Computed values

| Crystal | Symmetry | Case | Method | Remark | Result | measured |
|---|---|---|---|---|---|---|
| ordered Ga$_{0.25}$Al$_{0.75}$Sb(11$\bar{2}$0) surface | R3m | 10.9 Å thick film | GGA-PBEsol | - | mean distance to the nearest neighbour 2.651 Å; distance between the film's outermost nuclei 9.262 Å; shortest distance between two atoms 2.621 Å | - |
| ordered Ga$_{0.25}$Al$_{0.75}$As | Pm | - | r²SCAN | - | calculated widest gap near the Fermi level 1.698 eV; calculated gap between filled and empty levels 1.698 eV | Ga0.25Al0.75As (alloy, F-43m): band gap 2.0 eV (300 K, indirect, Schottky barrier photoresponse) |
| ZnSiAs2 | I212121 | under -1% of biaxial strain in the (100) plane (on the ordered crystal's own axes) | GGA-PBEsol | - | lattice constant a 5.534 Å; lattice constant b 5.643 Å; lattice constant c 10.81 Å | - |
| NiCoTi$_{2}$Si$_{8}$ | Cmmm | Mn atom occupying a Ti lattice site, 1/4 substitution | r²SCAN | doubtful: it includes the strain energy of another functional's geometry | substitution energy 1.36 eV | - |
| CoCu | P63/mmc | - | GGA-PBEsol | - | volume 10.9 Å³ per atom | - |
| Cs$_{2}$SiF$_{6}$ (cesium hexafluorosilicate) | Fm$\bar{3}$m | (110) face, 9.4 Å thick film | DFT-LDA | - | ionization energy 8.03 eV | - |
| Cd$_{6}$SSe$_{5}$ | Cm | Te atom occupying a Se lattice site (site 4 of 5), 1/15 substitution | PBE+D4 | - | calculated widest gap near the Fermi level 0.557 eV; calculated gap between filled and empty levels 0.557 eV | - |
| TiNbRu2 | Fm-3m | - | PET-OMat-S (machine-learned potential) | - | volume 15.4 Å³ per atom | - |
| SnGe2Se3 | Cm | (010) surface, 8.0 Å film | GGA-PBEsol | - | mean distance to the nearest neighbour 2.612 Å; distance between the film's outermost nuclei 6.038 Å; shortest distance between two atoms 2.557 Å | - |
| ordered Cd$_{0.25}$Mg$_{0.25}$Zn$_{0.5}$S$_{0.75}$Se$_{0.25}$ | Cm | - | r2SCAN+rVV10 | - | formation energy -1.06 eV per atom | - |
| orthorhombic magnesium silicon nitride(100) surface | - | 5.3 Å thick film | GGA-PBEsol | - | surface energy 1.86 J/m² | - |
| CdPb2Hg3S3Se3 | P31m | - | PET-OMat-S (machine-learned potential) | - | bulk modulus 39 GPa | - |
| NiPtRu$_{2}$ | Cm | - | MACE-MPA-0 (machine-learned potential) | - | shear modulus (Hill average) 128.3 GPa; Young's modulus (Hill average) 330.7 GPa; Poisson's ratio (Hill average) 0.288; longitudinal speed of sound in a polycrystal 5.597 km/s; transverse speed of sound in a polycrystal 3.053 km/s; elastic Debye temperature 423.2 K | - |
| SiSe$_{2}$ (silicon diselenide) | Ibam | neutral Se-on-Si antisite defect, 36 atoms per supercell | HSE | - | calculated widest gap near the Fermi level 1.889 eV; calculated gap between filled and empty levels 1.889 eV | undoped SiSe2 (phase not stated): band gap 2.4 eV |
| 1T-HfSe2 | P-3m1 | sheet, 3 layers | rVV10 | - | calculated band gap 0.56 eV | HfSe2 (P-3m1): band gap 1.13 eV (n-type) |
| CrTaN$_{2}$ | P3m1 | - | HSE | - | calculated band gap 0.00 eV | - |
| SnSi3O8 | Cmmm | - | HSE06@PBE | - | calculated widest gap near the Fermi level 5.752 eV; calculated gap between filled and empty levels 5.752 eV | - |
| body-centered cubic molybdenum | - | - | DFT-LDA | - | density of states within about 0.2 eV of the Fermi level 0.615 states/eV per atom; mean Fermi velocity 8.198 10⁵ m/s | - |
| Li$_{2}$CPN | Fmm2 | - | PET-OMat-S (machine-learned potential) | - | energy of mixing from Li2CN2 and Li2CP2 in the I4/mmm structure 60.41 meV/atom | - |
| Ba$_{3}$Cs | Fm$\bar{3}$m | - | PET-OMat-S (machine-learned potential) | - | energy of mixing from Ba and Cs in the Im-3m structure 144.0 meV/atom | - |
| ZnGeN2 | R3m | (11-20) surface, 9.7 Å film | HSE06+D3(BJ) | - | calculated band gap 1.20 eV | bulk ZnGeN2 (Pna21): band gap 3.4 eV (photoluminescence) |
| HfZrTi2Si8 | Cm | - | SevenNet-l3i5 (machine-learned potential) | - | bulk modulus 147 GPa | - |
| beta-tungsten diphosphide(010) surface | - | 16.8 Å thick film | RPBE | - | work function 4.89 eV | - |
| ThCr2Si2-type Ru$_{2}$BaAs$_{2}$ | - | - | r²SCAN | - | density of states within about 0.4 eV of the Fermi level 0.373 states/eV per atom | - |
| InAl$_{6}$GeP$_{6}$As$_{2}$ | P1 | dopants far apart | RPBE | doubtful: it includes the strain energy of another functional's geometry | interaction energy of the pair (negative for attraction) -0.038 eV | - |
| ordered Cd$_{0.2}$Zn$_{0.8}$Se | I$\bar{4}$m2 | - | GGA-PBE | - | formation energy -0.68 eV per atom | - |
| Cu3Au-type AuAg$_{3}$ | - | - | DFT-LDA | - | calculated band gap 0.00 eV | - |
| ordered In$_{0.75}$Ga$_{0.25}$Te | Pm | isolated sheet, 3 ML | PBEsol+D3(BJ) | doubtful | ionization energy 4.98 eV | - |
| CoFe$_{2}$ | Fmmm | - | GGA-PBE | - | formation energy -0.02 eV per atom | - |
| B$_{2}$NP(11$\bar{2}$0) surface | R3m | 4.3 Å thick film | GGA-PBE | doubtful: it includes the strain energy of another functional's geometry | surface energy 0.95 J/m² | - |
| β-copper aluminum oxide | - | - | GGA-PBEsol | - | lattice constant a 5.210 Å; lattice constant b 6.326 Å; lattice constant c 5.296 Å | - |
| hexagonal close-packed zinc(0001) surface | - | 16.8 Å thick film | GGA-PBEsol | doubtful | density of states within about 0.2 eV of the Fermi level 0.197 states/eV per atom | - |